Crystal; Symmetry; Method; E_form [eV per atom]
Ga3Sr2; Cmcm, no. 63; r2SCAN meta-GGA; -0.56